[r2SCAN meta-GGA] CaNi3Al2 (P6/mmm), at 8 GPa: volume change = -5.976 %
[HSE06 hybrid DFT] SnIn2I4 (C2/m, monoclinic), under an applied pressure of 0.5 GPa: atomic volume = 39.8 Å³ per atom
[r2SCAN meta-GGA] Ti2NbHfC4 (Pmm2, orthorhombic): formation energy from the elements = -0.98 eV per atom
[r²SCAN+D3(BJ)] Pt2HfSe5Te (P3m1, trigonal), -2.4% isotropic strain within the (0001) plane: lowest zone-center optical phonon frequency (negative if imaginary) = 17.31 cm-1
[DFT (PBEsol)] Nb2TaSb3 (Imm2, orthorhombic) (remark: without LO-TO splitting): maximum zone-center phonon frequency (no LO-TO splitting) = 244 cm-1
[GFN1-xTB (tight binding)] Al6GaP2As5 (R3m, rhombohedral): atomic volume = 21.8 Å³ per atom
[DFT (PBEsol)] AgCs2Cl7 (I4/mmm, tetragonal), +1.6% [001] uniaxial strain: atomic volume = 30.1 Å³ per atom
[r²SCAN+SOC] InTl3K2Cl6 (C2, monoclinic) (remark: doubtful): directionally averaged hole effective mass (harmonic mean) = 1.046 m_e